Calculations on SiC in P63mc (4H polytype, in shear on (10-10) along [0001], other stresses relaxed) with r2SCAN meta-GGA (remark: this method missed its lab check) yield a ratio of ideal shear strength to shear modulus of 0.219.